DFT results

When an O atom (neighbours In at 2.09 Å (which has 6 O), In at 2.15 Å (5 O), In at 2.17 Å (5 O), In at 2.22 Å (6 O)) in In2O3 (amorphous) (defect-free, quenched sample 4) is calculated with DFT (r2SCAN) (remark: not checked against measurements; a learned potential made the glass), the initial-state ΔBE(O 1s) vs. the O mean in the defect-free film is 0.03 eV.
When the reaction Ru(cod)(CO)* → Ru(CO)* + cod* on Ru(0001) (cod: 1,5-cyclooctadiene) is calculated with r2SCAN+rVV10//rev-vdW-DF2 (remark: this method puts whole depositions too far uphill), the ΔEr (each adsorbed species calculated separately) is 0.05 eV.
We ran ωB97M-V//ωB97X-D3(BJ) on the gas-phase dissociation InH2(NHMe)⁺ → InH2⁺ + NHMe (remark: not checked against measurements) and found that its dissociation energy (T = 0 K) is 1.79 eV.
We ran r2SCAN+rVV10//rev-vdW-DF2 on the reaction SiHBr2* → SiBr2* + H* on Mo(111) (remark: not checked against measurements) and found that its ΔEr (each adsorbed species calculated separately) is -0.32 eV.
We ran harmonic transition-state theory on r2SCAN+rVV10//rev-vdW-DF2 on the reaction H2O* + I* → HI* + OH* on the Rh(111) surface (remark: the same calculation in rev-vdW-DF2 missed its lab check on barriers; the slab's lower magnetic state isn't used) and found that its log10 of the forward rate coefficient in s⁻¹ per surface site at 200 °C, for unit coverages of the reactants is -9.1, its log10 of the forward rate coefficient in s⁻¹ per surface site at 300 °C, for unit coverages of the reactants is -5.5, its log10 of the forward rate coefficient in s⁻¹ per surface site at 400 °C, for unit coverages of the reactants is -3.0 and its log10 of the reverse rate coefficient in s⁻¹ per surface site at 300 °C, for unit coverages of the reacting species is 11.8.
When an isolated pair of neutral Si and Mn atoms (lowest electronic state found, relative to the separate atoms) is calculated with scalar-relativistic r2SCAN (remark: not checked against measurements), the interatomic potential energy U(r) at r = 0.15 Å is 11838.7 eV, the interatomic potential energy U(r) at r = 0.2 Å is 6775.5 eV, the interatomic potential energy U(r) at r = 0.25 Å is 4328.0 eV, the interatomic potential energy U(r) at r = 0.3 Å is 2870.5 eV, the interatomic potential energy U(r) at r = 0.35 Å is 1939.0 eV and the interatomic potential energy U(r) at r = 0.4 Å is 1354.2 eV.
When the gas-phase reaction Al(C2H5)2(acac) → Al(CH3C(O)CHC(CH2)O)(C2H5) + C2H6 (acac: acetylacetonate) is calculated with PBE0-D3(BJ) (remark: the same calculation in ωB97M-V missed its lab check on main-group barriers), the transition-state enthalpy relative to reactants at 298 K, one step is 210.9 kJ/mol and the Eyring activation entropy at 298 K and 1 bar (single step) is -23 J/(mol K).
When the asymmetric 48.2° grain boundary (5 -7 1)/(-1 -1 1) (Σ15) in fluorite AuAl2 is calculated with DFT (r2SCAN), the excess volume divided by interface area, δV is 0.02 Å, the nearest-neighbour Al–Al spacing (minimum) is 2.56 Å, the smallest distance between an aluminum atom and any gold atom is 2.52 Å and the nearest-neighbour Au–Au spacing (minimum) is 3.09 Å.
When P_Zr in ZrSi2(021) (Si-terminated, site depth 4.3 Å) (axes c < a < b, P relaxes off the site) is calculated with rev-vdW-DF2, the P height above the topmost atoms of the clean surface is -3.75 Å, the off-site displacement of P is 0.91 Å, the distance between P and the closest Si atom is 2.27 Å, the AIM atomic charge q_P is -0.94 e and the largest host-lattice atomic displacement u_max is 0.24 Å.
When the band of the twist of CH2 bonded to C and Si (mixed with the rock of CH3 bonded to C; the higher in wavenumber of 2 such; one mode per cell) at the reacting site after the step O-H* + Si(nPr)Cl3 → O-Si(nPr)Cl2* + HCl on α-cristobalite SiO2(101) with 4.9 single silanols per nm² (1.6 nm² cell) is calculated with DFT-PBEsol (remark: such values missed their lab check in r2SCAN+rVV10; the product may have lower forms), the harmonic vibrational frequency is 1178 cm-1.
When an N atom (bonded to 3 Ga at 1.87 to 1.88 Å; 3.6 Å from the defect's centre; 0.8 Å into the Al0.25Ga0.75N from the interface at the N face (000-1) of Al0.25Ga0.75N) at a Si dangling bond (backed by three N) (charge 0; spin moment 1 μB; 1.0 Å into the amorphous Si3N4 from the interface at the N face (000-1) of Al0.25Ga0.75N) in a stack of Si3N4 on polar Al0.25Ga0.75N surfaces is calculated with HSE06 ΔSCF (remark: atoms' shifts narrowly missed their lab check; one small model of the interface; the mean of any spin-split line), the N 1s binding energy shift with respect to the same atom without the defect is 0.00 eV.
We ran rev-vdW-DF2//r2SCAN+rVV10 on the reaction [C5HF6O2]* + MoO2Cl2 → Cl* + [C5HF6O2]MoO2Cl* at a full inhibitor layer of hexafluoroacetylacetone (enol) (bound by Hhfac → C5HO2F6* + ½ H2; 2.8 per nm²) on bare TiN(100) surface (1.78 nm² cell) (remark: not checked against measurements; its electronic state is in doubt) and found that its TS energy relative to separated reactants is 2.40 eV and its transition-state energy relative to the adsorbed state is 2.68 eV.
We ran harmonic transition-state theory on rev-vdW-DF2 on the reaction AlCpI* → AlI* + (Cp)* on Al-terminated γ-TiAl(110) (remark: this method missed its lab check on barriers) and found that its log10 of the forward rate constant in s⁻¹ at 200 °C is 8.5, its log10 of the forward rate constant in s⁻¹ at 300 °C is 9.2, its log10 of the forward rate constant in s⁻¹ at 400 °C is 9.7 and its log10 of the reverse rate coefficient in s⁻¹ per surface site at 300 °C, for unit coverages of the reacting species is 10.7.
When one Ar atom on free-standing pristine monolayer InSe (in its well within the opening) is calculated with HSE06-D3(BJ) on r2SCAN+rVV10 geometries, the theoretical band gap at Γ for a periodic sheet of 64 atoms is 2.34 eV.
When fluorite CoSi2 Σ11 (113)[1-10] STGB containing Mn substituted for Co (2.13 solute atoms per nm²) is calculated with r2SCAN + Landauer transport (remark: this method missed its lab check on pure metals' clean boundaries; the functionals differ widely on the added resistance; what a magnetic solute adds depends strongly on the functional; the functionals differ on the solute's moment; may not be converged), the spin-up areal resistance is 4.08 fΩ m² and the spin-down channel area-specific resistance is 3.48 fΩ m².
When the removal of one surface atom as PCl3(g) on InP(110) slab, initially bare, with Cl surface coverage of 4.1 atoms per square nanometre (1.47 nm² cell) is calculated with RPBE//r2SCAN+rVV10 (remark: not checked against measurements; a rebuilt layer, which a real surface needn't reach; an upper bound), the E_removal (easiest site found, any ligands from the surface) is 2.90 eV.
We ran LC-ωPBE-D3(BJ)/SMD//B3LYP-D4 on the aqueous cleavage of the Si-O bond of Si(OH)2(O⁻)-OSiH3 (a cluster model of SiO2 in an alkali) by HF with H3O⁺ (3 further explicit waters, etchant at 1 mol/L, its parts already together, associative path) (remark: this method missed its lab check; in ωB97M-V/SMD it lies below a neighboring minimum, so is no barrier from that side) and found that its Gibbs energy ΔG of the Si–O bond-breaking transition state TS3 at 25 °C referenced to infinitely separated reactants is -51.6 kJ/mol.
We ran r2SCAN+rVV10 on one Ni atom on free-standing monolayer h-BN with a four-atom hole (one N and its three neighbours) whose 6 rim atoms each carry one H (where it lands, in a periodic sheet of 74 atoms) and found that its E_HOMO vs. vacuum level on the side with the atom is -4.24 eV and its lowest unoccupied eigenvalue aligned to the electrostatic vacuum potential on the atom's side is -2.89 eV.
When MoCl5 adsorbed on a full inhibitor layer of (dimethylamino)trimethylsilane (bound by SiMe3(NMe2) + H* → SiC3H9* + C2H7N; 3.0 per nm²), less one molecule per cell, on hydroxylated m-ZrO2(-111) slab carrying 4.5 bridging OH per nm² (1.33 nm² cell) is calculated with transition-state theory on rev-vdW-DF2//r2SCAN+rVV10 (remark: not checked against measurements; with estimated vibrations), the molecular desorption activation energy from the local Arrhenius slope at 400 °C is 1.54 eV, the log10(k_des/s⁻¹) for molecular desorption at 250 °C is 2.8, the log10(k_des/s⁻¹) for molecular desorption at 400 °C is 6.2 and the log10(k_des/s⁻¹) for molecular desorption at 550 °C is 8.3.
When a regular C-C bond with added O near the interface of SiO2 on the polar faces of 4H-SiC (model 4) (1.1 Å into the 4H-SiC from interface 1, the Si face, (0001), of 4H-SiC against SiO2) is calculated with HISS (remark: one site in one model; a metastable level in HSE06; the passivant doesn't stay bonded at the defect; the defect moves or rebonds away from this site; includes a wider rearrangement of the stack; the same calculation in HSE06 missed its lab check), the thermodynamic transition level ε(+2/+1) relative to the 4H-SiC valence band maximum is 1.15 eV and the thermodynamic transition level ε(+1/0) relative to the 4H-SiC valence band maximum is 1.23 eV.
We ran r2SCAN+rVV10//rev-vdW-DF2 on IrH(CO)3(ads) → Ir(CO)3(ads) + H(ads) on IrAl(110) with mixed Al/Ir termination (remark: the same calculation in rev-vdW-DF2 missed its lab check) and found that its intrinsic activation energy of the surface step, from the adsorbed reactant is 0.05 eV.
We ran PBE0-D3(BJ)//ωB97X-D3(BJ) on the gas-phase dissociative ionization e⁻ + Cu(hfac)(vtms) → Cu(hfac) + SiMe3(vinyl)⁺ + 2 e⁻ (hfac: hexafluoroacetylacetonato, vtms: vinyltrimethylsilane) (remark: not checked against measurements) and found that its thermochemical reaction threshold ΔE(0 K) is 10.80 eV.
When CCHCO on CH3C/Ir(111) at a precoverage of 4.8 CH3C/nm² (1.03 nm² cell) is calculated with optB88-vdW//rev-vdW-DF2 (remark: the same calculation in rev-vdW-DF2 missed its lab check on clean surfaces), the formation energy relative to CH4(g), H2O(g) and H2(g) is 3.77 eV and the change in adsorption energy relative to the clean surface (positive = weaker binding) is 0.22 eV.
When W2CoB2 (Immm, #71) ((011) top surface, current along [100], single crystal with fully diffuse surfaces) is calculated with r2SCAN + a Boltzmann size-effect model (remark: not checked against measurements; its bulk resistivity comes from a calculation that missed its lab check), the ρ(295 K) of a square wire, w = h = 5 nm is 38.6 μΩ-cm, the ρ(295 K) of a square wire, w = h = 10 nm is 28.1 μΩ-cm and the ρ(295 K) of a square wire, w = h = 20 nm is 22.8 μΩ-cm.